Simulation summary

Calculations on L12 Cu3Pt with r²SCAN (VASP) (remark: not checked against measurements) yield a spin-summed Fermi surface area of 35.8 Å⁻², an average Fermi velocity of 7.94 ×10⁵ m/s and an electronic density of states at the Fermi energy, N(EF) of 0.473 states/(eV atom). With PBEsol, we obtain for cubic Mg-Ag-Zn compound MgAg2Zn (#225) (remark: not checked against measurements) a spin-summed Fermi surface area of 35.3 Å⁻², an average Fermi velocity of 13.8 ×10⁵ m/s and an electronic density of states at the Fermi energy, N(EF) of 0.261 states/(eV atom).